Calculated properties

Within DFT (r2SCAN), silicon carbide (SiC) (P63mc) (4H phase, sheared along [1-100] on (0001), remaining stresses zero) (remark: on a k-mesh that may miss the band edges) is found to have a computed energy gap Eg at a shearing strain of 0% of 2.61 eV, a computed energy gap Eg at a shearing strain of 1.4% of 2.56 eV, a computed energy gap Eg at a shearing strain of 3.5% of 2.41 eV, a computed energy gap Eg at a shearing strain of 7% of 2.10 eV, a computed energy gap Eg at a shearing strain of 10.5% of 1.74 eV and a computed energy gap Eg at a shearing strain of 14% of 1.36 eV. Decohesion at a (111) layer of interstitial hydrogen atoms in carbon (C) (Fd-3m) (hydrogen sheet concentration 18.24/nm², equivalent to 1 in each primitive planar cell, neutral supercell, to be split at an interlayer distance of 1.54 Å, H in the still intact crystal) was studied in DFT (r2SCAN) (remark: the guests by themselves already part the crystal; on a k-mesh that may miss the band edges), where its computed electronic gap (incl. any defect levels) equals 0.99 eV. An ordered alloy with Ga substituting for 1 of 8 Al atoms in aluminum nitride (AlN) (P63mc) (hexagonal wurtzite, P3m1-symmetric Al7GaN8 cell with no net charge, stretched along [0001], free of lateral and shear stress) was studied in HSE06 on r2SCAN geometries (remark: on a coarse k-mesh that may miss the band edges), where its band gap at the r2SCAN peak stress (highest occupied to lowest unoccupied level, zero if the solute adds carriers) equals 3.44 eV. Within HSE06 on r2SCAN geometries, ZrO2 (P42/nmc) (tetragonal structure, in shear on (010) along [001], other stresses relaxed) (remark: on a coarse k-mesh that may miss the band edges) is found to have an Eg at the highest stress reached with r2SCAN of 5.72 eV. germanium (Ge) (Fd-3m) (pure shear stress on the (111) plane in the [-1-12] direction) was studied in DFT (r2SCAN) (remark: on a k-mesh that may miss the band edges), where its computed energy gap Eg at a shearing strain of 0% equals 0.31 eV, its computed energy gap Eg at a shearing strain of 1.4% equals 0.25 eV, its computed energy gap Eg at a shearing strain of 3.5% equals 0.13 eV, its computed energy gap Eg at a shearing strain of 7% equals 0.00 eV, its computed energy gap Eg at a shearing strain of 10.5% equals 0.00 eV and its computed energy gap Eg at a shearing strain of 14% equals 0.00 eV. Within hybrid DFT (HSE06), the Σ37 (610)[001] symmetric tilt grain boundary in diamond-cubic Si (remark: from thin grains and few k-points, so it can be tenths of an eV off) is found to have a computed forbidden gap of 1.51 eV, a highest occupied state energy referenced to the bulk valence-band maximum of -0.23 eV and a lowest unoccupied state energy referenced to the bulk conduction-band minimum of 0.14 eV. Within hybrid DFT (HSE06), the (201) TB in β-Ga2O3 (remark: from thin grains and few k-points, so it can be tenths of an eV off; may depend on the cell's size) is found to have a computed forbidden gap of 3.89 eV, a highest occupied state energy referenced to the bulk valence-band maximum of 0.29 eV and a lowest unoccupied state energy referenced to the bulk conduction-band minimum of -0.01 eV. the Σ43 (335)[1-10] symmetric tilt grain boundary in rock-salt MgO was studied in DFT (PBEsol) (remark: from thin grains and few k-points, so it can be tenths of an eV off; the two grains' band edges are offset, which narrows the gap), where its computed forbidden gap equals 3.30 eV. Within HSE06 on r2SCAN geometries, gallium arsenide (GaAs) (F-43m) (under hydrostatic tension) (remark: on a coarse k-mesh that may miss the band edges) is found to have an Eg at the highest stress reached with r2SCAN of 0.00 eV. Al2O3 (R-3c) (corundum-type structure, in tension along [10-11], other stresses relaxed) was studied in DFT (r2SCAN) (remark: on a k-mesh that may miss the band edges), where its computed energy gap Eg at tensile strain ε = 0% equals 7.19 eV, its computed energy gap Eg at tensile strain ε = 1% equals 7.15 eV, its computed energy gap Eg at tensile strain ε = 2.5% equals 7.00 eV, its computed energy gap Eg at tensile strain ε = 5% equals 6.75 eV, its computed energy gap Eg at tensile strain ε = 7.5% equals 6.48 eV and its computed energy gap Eg at tensile strain ε = 10% equals 6.19 eV. silica (SiO2) (P3121) (α-quartz structure, uniaxial tension along [10-1-1], all other stress components relaxed) was studied in DFT (r2SCAN) (remark: the indices depend on the axes' setting, which may be turned 180° about c from the usual one; on a k-mesh that may miss the band edges; past the peak, where the crystal may have given way), where its computed energy gap Eg at tensile strain ε = 5% equals 6.25 eV.